Cu2InGaTe4 (I-4); r2SCAN's bands fitted to HSE06's (with spin-orbit coupling); band gap of the bands used, in HSE06 with spin-orbit coupling 0.94 eV